## Pb2BiNbO6 in R3
B1WC results
calculated bandgap energy: 3.11 eV

## trigonal HfMo$_{2}$O$_{8}$ (hafnium molybdate) in No. 164
sX-LDA results
calculated bandgap energy: 4.61 eV

## tetragonal Sc$_{3}$HfAg$_{4}$ in No. 139, I4/mmm ordering, 42% unlike pairs
DFT-PBEsol results
calculated bandgap energy: 0.00 eV

## tetragonal Ni$_{5}$MgAs in No. 123
DFT-PBEsol results
calculated bandgap energy: 0.00 eV

## C6H8Cl6Cu2N4 in P-1
r2SCAN+D4 results
remark: not the ground state
calculated bandgap energy: 0.86 eV

## trigonal Ge$_{6}$SSe$_{3}$Te$_{2}$ in No. 156
vdW-DF3-opt1 results
calculated bandgap energy: 0.46 eV

## tetragonal K$_{2}$BaIrO$_{4}$ in No. 119
SCAN results
calculated bandgap energy: 1.11 eV

## rhombohedral Ga$_{2}$Al$_{2}$B$_{3}$As$_{7}$ in No. 160, (0001) in-plane biaxial strain of +1.5%
DFT (r2SCAN) results
calculated bandgap energy: 0.31 eV